DFT results

C<sub>8</sub>H<sub>8</sub>Br<sub>2</sub>N<sub>2</sub>OSTe (P-1, triclinic); r²SCAN+rVV10; electron density of states mass 6.5 m_e; effective density of conduction states at 300 K 4.2e+20 per cm³; distance to the next conduction band 0.28 eV; hole mass 1.4 m_e; hole density of states mass 2.5 m_e; effective density of valence states at 300 K 9.7e+19 per cm³
AlTi<sub>2</sub>O<sub>5</sub> (Cmcm, orthorhombic); r²SCAN+U; bulk modulus 201 GPa
Rb<sub>3</sub>Tl<sub>2</sub>InCl<sub>6</sub> (C2/m, monoclinic); r²SCAN+rVV10; distance to the next valence band 0.69 eV
BaCo<sub>2</sub>P<sub>2</sub> (P3<sub>2</sub>21, trigonal); HSE06 hybrid DFT; calculated band gap 0.6 eV
AgMnS2 (C2/m); r2SCAN meta-GGA; states at the Fermi level per eV per atom of its element (Ag 4d) 0.022; states at the Fermi level per eV per atom of its element (Mn 3d) 0.32; states at the Fermi level per eV per atom of its element (S 3p) 0.23
BiPd<sub>2</sub>O<sub>4</sub> (I4<sub>1</sub>/a, tetragonal); r2SCAN meta-GGA; interband ε2 (3 eV) 6.7; interband ε2 (5 eV) 7.4
TaNi<sub>2</sub>Te<sub>2</sub>Se (P2<sub>1</sub>/m, monoclinic); r²SCAN+rVV10; mean interband ε2 from 800 to 2500 nm 11
Sc<sub>4</sub>HfRu<sub>5</sub> (P4/mmm, tetragonal); r2SCAN meta-GGA; electrons per atom (filled shells, Sc 3d) 1.8; band centre from the Fermi level (filled shells, Sc 3d) -1.79 eV; electrons per atom (filled shells, Hf 5d) 2.9; band centre from the Fermi level (filled shells, Hf 5d) -2.47 eV; electrons per atom (filled shells, Ru 4d) 7.5; band centre from the Fermi level (filled shells, Ru 4d) -1.75 eV